Computed values

[PBEsol] orthorhombic W2MoSi6 [Fmmm], indium replacing silicon (next to 3 Mo, 5 Si and 2 W), substitution level 1/18: substitution energy E_sub = 2.41 eV
[PBE+D3(BJ)] MgZnSi2O6 [R3], Ga substituting for Si (site 2 of 2), 25% Ga (remark: doubtful): net spin magnetization integrated over the cell = 0.999 Bohr magnetons, largest atomic spin magnetic moment = 0.104 Bohr magnetons